r2SCAN run on cadmium metagermanate ilmenite finished: energy of the next band above the CBM at the same k-point, relative to the CBM = 4.30 eV, minimum splitting between the top two valence bands near the VBM = 0.00 eV, hole effective mass in the lightest direction = 2.33 mₑ, maximum eigenvalue of the hole effective-mass tensor = 3.57 mₑ, energy separation between the VBM and the opposite-spin valence band edge = 0.00 eV, energy separation to the next band at the valence band maximum = 0.36 eV
r²SCAN+rVV10 run on KSn(SO4)F (space group No. 2) finished: energy of the next band above the CBM at the same k-point, relative to the CBM = 0.36 eV, minimum splitting between the top two valence bands near the VBM = 1.13 eV, hole effective mass in the lightest direction = 0.78 mₑ, maximum eigenvalue of the hole effective-mass tensor = 3.63 mₑ, energy separation between the VBM and the opposite-spin valence band edge = 0.00 eV, energy separation to the next band at the valence band maximum = 1.30 eV
r2SCAN run on TbIBr2 (space group No. 12) finished: energy of the next band above the CBM at the same k-point, relative to the CBM = 0.61 eV, minimum splitting between the top two valence bands near the VBM = 0.07 eV, hole effective mass in the lightest direction = 0.76 mₑ, maximum eigenvalue of the hole effective-mass tensor = 3.96 mₑ, energy separation between the VBM and the opposite-spin valence band edge = 0.00 eV, energy separation to the next band at the valence band maximum = 0.14 eV
r2SCAN run on Cu2CdO4 (space group No. 88) finished: energy of the next band above the CBM at the same k-point, relative to the CBM = 1.05 eV, minimum splitting between the top two valence bands near the VBM = 0.23 eV, hole effective mass in the lightest direction = 2.27 mₑ, maximum eigenvalue of the hole effective-mass tensor = 4.93 mₑ, energy separation between the VBM and the opposite-spin valence band edge = 0.00 eV, energy separation to the next band at the valence band maximum = 0.36 eV
r²SCAN+rVV10 run on Zn2TaN3 (space group No. 36) finished: energy of the next band above the CBM at the same k-point, relative to the CBM = 0.98 eV, minimum splitting between the top two valence bands near the VBM = 0.17 eV, hole effective mass in the lightest direction = 1.07 mₑ, maximum eigenvalue of the hole effective-mass tensor = 3.68 mₑ, energy separation between the VBM and the opposite-spin valence band edge = 0.00 eV, energy separation to the next band at the valence band maximum = 0.63 eV
r²SCAN+rVV10 run on Lu3AlO6 (space group No. 148) finished: energy of the next band above the CBM at the same k-point, relative to the CBM = 0.59 eV, minimum splitting between the top two valence bands near the VBM = 0.03 eV, hole effective mass in the lightest direction = 2.39 mₑ, maximum eigenvalue of the hole effective-mass tensor = 3.26 mₑ, energy separation between the VBM and the opposite-spin valence band edge = 0.00 eV, energy separation to the next band at the valence band maximum = 0.30 eV
r2SCAN run on scheelite-type calcium selenate finished: energy of the next band above the CBM at the same k-point, relative to the CBM = 1.71 eV, minimum splitting between the top two valence bands near the VBM = 0.00 eV, hole effective mass in the lightest direction = 7.22 mₑ, maximum eigenvalue of the hole effective-mass tensor = 8.41 mₑ, energy separation between the VBM and the opposite-spin valence band edge = 0.00 eV, energy separation to the next band at the valence band maximum = 0.21 eV
r2SCAN run on aluminium selenide (space group No. 9) finished: energy of the next band above the CBM at the same k-point, relative to the CBM = 0.53 eV, minimum splitting between the top two valence bands near the VBM = 0.59 eV, hole effective mass in the lightest direction = 0.60 mₑ, maximum eigenvalue of the hole effective-mass tensor = 5.05 mₑ, energy separation between the VBM and the opposite-spin valence band edge = 0.00 eV, energy separation to the next band at the valence band maximum = 0.91 eV
r²SCAN+rVV10 run on delafossite copper tantalum nitride finished: energy of the next band above the CBM at the same k-point, relative to the CBM = 2.84 eV, minimum splitting between the top two valence bands near the VBM = 0.00 eV, hole effective mass in the lightest direction = 0.34 mₑ, maximum eigenvalue of the hole effective-mass tensor = 0.59 mₑ, energy separation between the VBM and the opposite-spin valence band edge = 0.00 eV, energy separation to the next band at the valence band maximum = 0.00 eV
r²SCAN+rVV10 run on Ga3AlO6 (space group No. 148) finished: energy of the next band above the CBM at the same k-point, relative to the CBM = 2.85 eV, minimum splitting between the top two valence bands near the VBM = 0.09 eV, hole effective mass in the lightest direction = 3.44 mₑ, maximum eigenvalue of the hole effective-mass tensor = 6.22 mₑ, energy separation between the VBM and the opposite-spin valence band edge = 0.00 eV, energy separation to the next band at the valence band maximum = 0.21 eV
r²SCAN+rVV10 run on Zn3Ta2O8 (space group No. 15) finished: energy of the next band above the CBM at the same k-point, relative to the CBM = 0.13 eV, minimum splitting between the top two valence bands near the VBM = 0.00 eV, hole effective mass in the lightest direction = 3.02 mₑ, maximum eigenvalue of the hole effective-mass tensor = 16.65 mₑ, energy separation between the VBM and the opposite-spin valence band edge = 0.00 eV, energy separation to the next band at the valence band maximum = 0.12 eV
r2SCAN run on Li2SnTeO6 (space group Pnn2) finished: energy of the next band above the CBM at the same k-point, relative to the CBM = 1.80 eV, minimum splitting between the top two valence bands near the VBM = 0.09 eV, hole effective mass in the lightest direction = 1.33 mₑ, maximum eigenvalue of the hole effective-mass tensor = 8.88 mₑ, energy separation between the VBM and the opposite-spin valence band edge = 0.00 eV, energy separation to the next band at the valence band maximum = 0.23 eV
r²SCAN+rVV10 run on ZnTiNb2O8 (space group No. 3) finished: energy of the next band above the CBM at the same k-point, relative to the CBM = 0.58 eV, minimum splitting between the top two valence bands near the VBM = 0.16 eV, hole effective mass in the lightest direction = 2.24 mₑ, maximum eigenvalue of the hole effective-mass tensor = 7.11 mₑ, energy separation between the VBM and the opposite-spin valence band edge = 0.00 eV, energy separation to the next band at the valence band maximum = 0.35 eV
r2SCAN run on Al2SnSe (space group No. 122) finished: energy of the next band above the CBM at the same k-point, relative to the CBM = 0.20 eV, minimum splitting between the top two valence bands near the VBM = 0.00 eV, hole effective mass in the lightest direction = 1.05 mₑ, maximum eigenvalue of the hole effective-mass tensor = 1.14 mₑ, energy separation between the VBM and the opposite-spin valence band edge = 0.00 eV, energy separation to the next band at the valence band maximum = 0.23 eV
r²SCAN+rVV10 run on ZnGeAsP (space group No. 24) finished: energy of the next band above the CBM at the same k-point, relative to the CBM = 0.07 eV, minimum splitting between the top two valence bands near the VBM = 0.01 eV, hole effective mass in the lightest direction = 0.35 mₑ, maximum eigenvalue of the hole effective-mass tensor = 0.38 mₑ, energy separation between the VBM and the opposite-spin valence band edge = 0.00 eV, energy separation to the next band at the valence band maximum = 0.04 eV
r²SCAN+rVV10 run on Ca2Ga2O5 (space group No. 46) finished: energy of the next band above the CBM at the same k-point, relative to the CBM = 2.55 eV, minimum splitting between the top two valence bands near the VBM = 0.38 eV, hole effective mass in the lightest direction = 0.39 mₑ, energy separation between the VBM and the opposite-spin valence band edge = 0.00 eV, energy separation to the next band at the valence band maximum = 0.46 eV